Calculated properties

Crystal	Space group	System	Theory	Remark	Vacancy trapping energy of interstitial fluorine neglecting zero-point energy (positive when trapping is favorable) [eV]	Energy released when the vacancy captures an interstitial F atom (positive if exothermic, with r²SCAN zero-point correction) [eV]
Ti₂AlN	P6₃/mmc	V_Ti–F complex, F next to 1 Al and 2 Ti	RPBE on rescaled r2SCAN geometries	not checked against measurements	0.94	0.91